DFT results

We ran BEEF-vdW on substitutional Au on the Ru site (AuRu) (next to 7 Al, 6 Ru and 1 Ta) in Al5 Ru6 Ta1 (space group C2/m) (1 out of 18) and found that its N(E) within ~0.4 eV of E$_{F}$ is 0.553 states/eV per atom. When substitutional Sb on the vanadium site (Sb$_\text{V}$) in B2 VRu (space group Pm$\bar{3}$m) (1 out of 16) is calculated with DFT (r2SCAN), the N(E) within ~0.4 eV of E$_{F}$ is 0.991 states/eV per atom, the spin polarization near E$_{F}$ is 60.37 %, the net spin magnetisation per cell is 12.27 μB and the maximum local spin moment is 1.169 μB.